Computed values

PbTi2SnO6 [Amm2] was studied in SevenNet-0 (machine-learned potential), where its formation energy equals -2.37 eV/atom. Within PET-OMat-S (machine-learned potential), LuScO2S [P4mm] is found to have a bulk modulus of 100 GPa. Within GGA-PBEsol, AgGaSSe [I212121] is found to have a formation energy of -0.47 eV/atom. RbClF [I4/mmm] was studied in r2SCAN+D4, where its volume equals 24.4 Å³/atom.